Computed values

Compound & Symmetry & Functional & Remark & Average electron effective mass [mₑ] \\
\hline
monoclinic Ga$_2$Sb$_2$Te$_5$Se & Cm, #8 & rVV10 & doubtful & 0.27 \\
rhombohedral K$_3$TeO$_3$F$_3$ & R3, #146 & r2SCAN+D4 & - & 0.76 \\
Sr2Al2O5 & C2/m & r²SCAN & - & 0.39 \\
monoclinic Ga$_3$AlN$_2$P$_2$ & Cm, #8 & SCAN & - & 0.16 \\